## Ga4N3Cl3, sheet, -2% uniaxial strain along a shortest lattice vector
HSE06@PBE results
calculated band gap: 3.75 eV